DFT results

Y5Pd2Au [I4/mcm] was studied in DFT (r2SCAN), where its field gradient Vzz (Au) equals 5.43 ×10²¹ V/m² and its field gradient's asymmetry (Au) equals 0.00.

Ag$_{4}$AuSe$_{2}$ [Cc] was studied in DFT (r2SCAN), where its field gradient Vzz (Au) equals -23.0 ×10²¹ V/m², its field gradient's asymmetry (Au) equals 0.12, its quadrupole coupling size (Au) equals 304 MHz and its highest NQR line (Au) equals 152 MHz.

Within DFT (r2SCAN), TaNiIrZn [I-4m2] is found to have a field gradient Vzz (Ta) of -4.10 ×10²¹ V/m², a quadrupole coupling size (Ta) of 314 MHz and a highest NQR line (Ta) of 67.4 MHz.

CrIr [Pnma] was studied in DFT (r2SCAN), where its field gradient Vzz (Ir) equals 4.93 ×10²¹ V/m² and its field gradient's asymmetry (Ir) equals 0.58.

Ba$_{2}$NiPt$_{6}$Si [R$\bar{3}$m] was studied in DFT (r2SCAN), where its field gradient Vzz (Pt) equals -24.3 ×10²¹ V/m² and its field gradient's asymmetry (Pt) equals 0.94.

Within DFT (r2SCAN), Ge$_{2}$LaPaPt$_{2}$ [P$\bar{3}$m1] is found to have a field gradient Vzz (Ge) of -1.92 ×10²¹ V/m², a quadrupole coupling size (Ge) of 9.10 MHz and a highest NQR line (Ge) of 1.52 MHz.

Au$_{3}$Pd$_{3}$Zr$_{2}$ [R32] was studied in DFT (r2SCAN), where its field gradient Vzz (Au) equals -21.0 ×10²¹ V/m², its field gradient's asymmetry (Au) equals 0.01, its quadrupole coupling size (Au) equals 278 MHz and its highest NQR line (Au) equals 139 MHz.

CoGe$_{2}$IrMn$_{2}$Ti$_{2}$ [P$\bar{4}$m2] was studied in DFT (r2SCAN), where its field gradient Vzz (Ir) equals 1.86 ×10²¹ V/m², its field gradient's asymmetry (Ir) equals 0.00, its quadrupole coupling size (Ir) equals 36.8 MHz and its highest NQR line (Ir) equals 18.4 MHz.

Within r2SCAN+rVV10, C$_{17}$H$_{11}$AuClN$_{5}$Pt [Cmc2$_{1}$] is found to have a field gradient Vzz (Au) of -62.0 ×10²¹ V/m², a field gradient's asymmetry (Au) of 0.19, a quadrupole coupling size (Au) of 821 MHz and a highest NQR line (Au) of 413 MHz.

Ge$_{2}$IrRhSr [P4/nmm] was studied in DFT (r2SCAN), where its field gradient Vzz (Ir) equals -10.3 ×10²¹ V/m², its field gradient's asymmetry (Ir) equals 0.00, its quadrupole coupling size (Ir) equals 204 MHz and its highest NQR line (Ir) equals 102 MHz.

Within DFT (r2SCAN), Ca$_{2}$GaSr [Pnma] is found to have a field gradient Vzz (Sr) of -5.50 ×10²¹ V/m², a field gradient's asymmetry (Sr) of 0.96, a quadrupole coupling size (Sr) of 40.6 MHz, a highest NQR line (Sr) of 6.23 MHz, a field gradient Vzz (Ca) of 2.83 ×10²¹ V/m² and a field gradient's asymmetry (Ca) of 0.40.

Ir$_{2}$La$_{4}$Te [R$\bar{3}$m] was studied in r2SCAN+rVV10, where its field gradient Vzz (Ir) equals -4.72 ×10²¹ V/m², its field gradient's asymmetry (Ir) equals 0.00, its quadrupole coupling size (Ir) equals 93.1 MHz and its highest NQR line (Ir) equals 46.5 MHz.